Computed values

H2O adsorbed on F-precovered Ru(0001) with 11.8 F atoms per nm², 1.02 nm² cell | optB88-vdW//rev-vdW-DF2 (remark: the same calculation in rev-vdW-DF2 missed its lab check on clean surfaces) | adsorption energy (negative if bound): -1.47 eV | change in adsorption energy from the clean surface (positive if weaker): -0.87 eV
WCl6 adsorbed on bare monoclinic HfO2(-111), coverage 0.76 per nm², intact | rev-vdW-DF2//r2SCAN+rVV10 (remark: not checked against measurements; at best metastable, as a reacted form is lower in r2SCAN+rVV10; a bond of the surface opens) | adsorption energy (negative if bound): -1.24 eV
Rh(CH2CHCH2)(CO)2 on MnP-type RhSi(011) (axes b < a < c), Si termination, precovered with 20.2 Rh per nm², 1.58 nm² cell | rev-vdW-DF2 (remark: this method missed its lab check on clean surfaces; an adsorbed state may be short-lived; it may split as it lands) | adsorption energy (negative if bound): -4.58 eV | change in adsorption energy from the clean surface (positive if weaker): -1.76 eV
CoCp(CO)2 adsorbed on Si-terminated CoSi2(111) precovered with 8.1 H per nm², 1.49 nm² cell | r2SCAN+rVV10//rev-vdW-DF2 (remark: the same calculation in rev-vdW-DF2 missed its lab check on clean surfaces; the layer has a lower arrangement that the search missed) | adsorption energy (negative if bound): -1.26 eV
O3 adsorbed on Ir(211) with a precoverage of 1.8 CH2CHCH2 nm⁻², 1.09 nm² cell | optB88-vdW//rev-vdW-DF2 (remark: the same calculation in rev-vdW-DF2 missed its lab check on clean surfaces; a stray imaginary mode, so a lower structure may lie near; an adsorbed state may be short-lived; it may split as it lands) | adsorption energy (negative if bound): -3.69 eV
C2H4 on θ-CuAl2(101), Al/Cu termination | RPBE//rev-vdW-DF2 (remark: the same calculation in rev-vdW-DF2 missed its lab check) | adsorption energy (negative if bound): 0.09 eV | formation energy (against CH4(g) and H2(g)): 2.52 eV
MoH2(EtCp)2 adsorbed on Mo(110) precovered with 9.1 H per nm², 1.75 nm² cell | RPBE//rev-vdW-DF2 (remark: the same calculation in rev-vdW-DF2 missed its lab check on clean surfaces; an adsorbate's ring lies on the surface, and has nearly left its metal) | adsorption energy (negative if bound): -1.70 eV
Ta(NMe2)5 adsorbed on bare hexagonal La2O3(0001), coverage 0.83 per nm², intact | RPBE-D3//r2SCAN+rVV10 (remark: not checked against measurements) | adsorption energy (negative if bound): -0.74 eV
SiH4 on Ni/Si-terminated NiSi(111) in the presence of preadsorbed chlorine (6.9 × 10¹⁴ atoms/cm²), 1.16 nm² cell | optB88-vdW//rev-vdW-DF2 (remark: the same calculation in rev-vdW-DF2 missed its lab check on clean surfaces) | adsorption energy (negative if bound): -0.30 eV
SiH(NMe2)3 adsorbed on bare In0.5Ga0.5As(110), coverage 0.69 per nm², intact | ωB97M-V//r2SCAN+rVV10 (remark: the same calculation in r2SCAN+rVV10 missed its lab check; the alloy is an ordered stand-in) | adsorption energy (negative if bound): -1.24 eV
Rh(acac)(cod) adsorbed on Rh(211) precovered with 5.6 Al per nm², 1.78 nm² cell, acac: acetylacetonate, cod: 1,5-cyclooctadiene | rev-vdW-DF2 (remark: this method missed its lab check on clean surfaces; it may split as it lands) | adsorption energy (negative if bound): -3.21 eV
CO at the mono-H-terminated Ge(110) surface, one H per topmost Ge, coverage 0.74 per nm², intact | ωB97M-V//r2SCAN+rVV10 (remark: not checked against measurements) | adsorption energy (negative if bound): -0.11 eV
HBr on clean GaP(110), coverage 0.80 per nm², intact | ωB97M-V//r2SCAN+rVV10 (remark: the same calculation in r2SCAN+rVV10 missed its lab check; at best metastable, as a reacted form is lower in r2SCAN+rVV10) | adsorption energy (negative if bound): -0.44 eV
GeH4 on the fluorinated (111) surface of bixbyite In2O3 carrying 3.4 bridging F atoms per nm², coverage 0.56 per nm², intact | RPBE-D3//r2SCAN+rVV10 (remark: not checked against measurements; at best metastable, as a reacted form is lower in r2SCAN+rVV10) | adsorption energy (negative if bound): -0.32 eV
Ti(C6H6)2 adsorbed on a silicon-terminated C54 TiSi2(111) surface already carrying 1.7 C6H6 per square nanometer, 1.82 nm² cell | optB88-vdW//rev-vdW-DF2 (remark: the same calculation in rev-vdW-DF2 missed its lab check on clean surfaces) | adsorption energy (negative if bound): -1.48 eV
AlEt3 adsorbed on Si(100)-(2×1), with one NH2 and one H on each dimer, and every NH2 on the same side of the row, coverage 0.85 per nm², intact | rev-vdW-DF2//r2SCAN+rVV10 (remark: not checked against measurements; counts from the monomer, though the vapour can be largely dimers) | adsorption energy (negative if bound): -1.36 eV
SiMe3(NMe2) adsorbed on α-quartz SiO2(0001) with 9.7 F per nm², coverage 0.70 per nm², intact | r2SCAN+rVV10 (remark: not checked against measurements) | adsorption energy (negative if bound): -0.51 eV
SiH3Cl adsorbed on Si-terminated tetragonal MoSi2(112) precovered with 6.5 Br per nm², 1.24 nm² cell | optB88-vdW//rev-vdW-DF2 (remark: the same calculation in rev-vdW-DF2 missed its lab check on clean surfaces; the surface itself rearranges; the layer has a lower arrangement that the search missed) | adsorption energy (negative if bound): -0.46 eV | change in adsorption energy from the clean surface (positive if weaker): -0.06 eV
NH2/F-covered GaN(0001), 3 F per 4 top Ga, coverage 0.95 per nm², intact | RPBE-D3//r2SCAN+rVV10 (remark: not checked against measurements; the slab has an unscreened polarization field; a bond of the surface opens) | adsorption energy (negative if bound): -1.81 eV
CH3CH(CH3)NCHCHNC(CH2)CH3 adsorbed on Al-terminated NiAl(100) | r2SCAN+rVV10//rev-vdW-DF2 (remark: the same calculation in rev-vdW-DF2 missed its lab check) | adsorption energy (negative if bound): -5.39 eV | formation energy (against CH4(g), NH3(g) and H2(g)): 5.48 eV
CF4 adsorption on clean P6_3mc ZnO(10-10), coverage 0.75 per nm², intact | rev-vdW-DF2//r2SCAN+rVV10 (remark: not checked against measurements) | adsorption energy (negative if bound): -0.20 eV
SiCl4 adsorbate on the Si termination of Mo3Si(110) with an existing N(CH3)2 adlayer (3.7 N(CH3)2 nm⁻²), 1.35 nm² cell | r2SCAN+rVV10//rev-vdW-DF2 (remark: the same calculation in rev-vdW-DF2 missed its lab check on clean surfaces; the search may have missed a lower arrangement of the layer) | adsorption energy (negative if bound): -0.33 eV | change in adsorption energy from the clean surface (positive if weaker): 0.14 eV
Si2Cl6 adsorbed on Co/Si-terminated CoSi(100) precovered with 1.9 (EtCp) per nm², 1.56 nm² cell | optB88-vdW//rev-vdW-DF2 (remark: the same calculation in rev-vdW-DF2 missed its lab check on clean surfaces) | adsorption energy (negative if bound): -1.68 eV
I adatom on Si-terminated IrSi(011) (b < a < c setting) with 2.5 CH2CHCH2 nm⁻² preadsorbed, 1.57 nm² cell | rev-vdW-DF2 (remark: this method missed its lab check on clean surfaces) | adsorption energy (negative if bound): -2.51 eV | change in adsorption energy from the clean surface (positive if weaker): 0.04 eV